{"formula": "CdZnIn4O8", "sg": "F-43m, no. 216", "case": "neutral V_In, calculated in a cell of 28 atoms", "xc": "PBE+D3", "total magnetic moment per cell [μB]": 3, "max. atomic spin moment ms [μB]": 0.406}
{"formula": "lithium gallium sulfide", "sg": "P3m1, no. 156", "case": "neutral V_Ga, calculated in a cell of 36 atoms", "xc": "PBE", "remark": "doubtful: the moment doesn't fit the electron count, so bands are partly filled on this k-mesh", "total magnetic moment per cell [μB]": 1.5, "max. atomic spin moment ms [μB]": 0.679}